With HISS, we obtain for NiAs-type ScTe in P63/mmc, #194 (uniaxially strained by -1% along [1-100]) a DOS within ~0.2 eV of E_F of 0.457 states/eV per atom, an average Fermi velocity of 5.097 10⁵ m/s, a ΔE vs. the undeformed cell of 0.584 meV/atom and a σ_uniaxial (tensile > 0) of -0.729 GPa.